{"compound": "InSiTe3", "space_group": "R-3, no. 148", "system": "(0001)-oriented surface", "method": "HSE06, as a correction to r2SCAN+rVV10", "ionisation energy by HSE06 [eV]": 5.49, "electron affinity by HSE06 at the most stable face [eV]": 4.31}
{"compound": "LiHgAsO4", "space_group": "I-4, no. 82", "system": "(100)-oriented surface", "method": "HSE06, as a correction to r2SCAN+rVV10", "ionisation energy by HSE06 [eV]": 8.82, "electron affinity by HSE06 [eV]": 5.53}
{"compound": "CsDyHgTe3", "space_group": "Cmcm, no. 63", "system": "(010)-oriented surface", "method": "HSE06, as a correction to r2SCAN+rVV10", "remark": "4f levels left out", "ionisation energy by HSE06 [eV]": 3.01, "electron affinity by HSE06 [eV]": 1.32}
{"compound": "Ca3Al3N5", "space_group": "P-1, no. 2", "system": "(001)-oriented surface, atoms: as cut", "method": "HSE06, as a correction to r2SCAN", "ionisation energy by HSE06 [eV]": 6.39, "electron affinity by HSE06 [eV]": 2.56}
{"compound": "matlockite-type PbBrF", "system": "(110)-oriented surface", "method": "HSE06, as a correction to r2SCAN+rVV10", "remark": "about 0.7 eV less on a face of like energy", "ionisation energy by HSE06 [eV]": 6.96, "electron affinity by HSE06 [eV]": 3.42}
{"compound": "CuNbO3", "space_group": "C2/m, no. 12", "system": "(110)-oriented surface", "method": "HSE06, as a correction to r2SCAN+rVV10", "ionisation energy by HSE06 [eV]": 7.09, "electron affinity by HSE06 at the most stable face [eV]": 4.84}
{"compound": "CdVO3Cl", "space_group": "Pnma, no. 62", "system": "(100)-oriented surface", "method": "HSE06, as a correction to r2SCAN+rVV10", "ionisation energy by HSE06 [eV]": 9.54, "electron affinity by HSE06 [eV]": 5.46}
{"compound": "ZnGaAsS", "space_group": "R3m", "system": "(11-20) surface", "method": "HSE06, as a correction to r2SCAN+rVV10", "ionisation energy by HSE06 [eV]": 5.51, "electron affinity by HSE06 [eV]": 3.47}
{"compound": "CuZn2GaTe4", "space_group": "I-42m, no. 121", "system": "(110)-oriented surface", "method": "HSE06, as a correction to r2SCAN+rVV10", "ionisation energy by HSE06 [eV]": 5.33, "electron affinity by HSE06 at the most stable face [eV]": 3.46}
{"compound": "Rb2Te5", "space_group": "C2/m, no. 12", "system": "(110)-oriented surface", "method": "HSE06, as a correction to r2SCAN+rVV10", "ionisation energy by HSE06 [eV]": 3.54, "electron affinity by HSE06 at the most stable face [eV]": 2.87}
{"compound": "Gd2Mo3O12", "space_group": "C2/c, no. 15", "system": "(010)-oriented surface", "method": "HSE06, as a correction to r2SCAN+U+rVV10", "remark": "about 0.6 eV more on a face of like energy", "ionisation energy by HSE06 [eV]": 8.71, "electron affinity by HSE06 [eV]": 4.05}
{"compound": "Cu2ZnSiSe2S2", "space_group": "P1, no. 1", "system": "(20-3)-oriented surface", "method": "HSE06, as a correction to r2SCAN+rVV10", "ionisation energy by HSE06 [eV]": 6.03, "electron affinity by HSE06 [eV]": 3.59}
{"compound": "AgBiMo2O8", "space_group": "C2/m, no. 12", "system": "(110)-oriented surface", "method": "HSE06, with the vacuum from r2SCAN+rVV10", "ionisation energy by HSE06 [eV]": 7.15, "electron affinity by HSE06 at the most stable face [eV]": 4.06}
{"compound": "BiGaTeO6", "space_group": "P312, no. 149", "system": "(0001)-oriented surface, atoms: as cut, against: SiC", "method": "HSE06, as a correction to r2SCAN", "ionisation energy by HSE06 [eV]": 4.10, "electron affinity by HSE06 [eV]": 0.47}
{"compound": "La6WO12", "space_group": "R-3, no. 148", "system": "(0001)-oriented surface", "method": "HSE06, as a correction to r2SCAN+rVV10", "ionisation energy by HSE06 [eV]": 6.42, "electron affinity by HSE06 at the most stable face [eV]": 1.86}
{"compound": "TlSnBr2F", "space_group": "Imm2, no. 44", "system": "(010)-oriented surface", "method": "HSE06, as a correction to r2SCAN+rVV10", "ionisation energy by HSE06 [eV]": 6.90, "electron affinity by HSE06 at the most stable face [eV]": 3.30}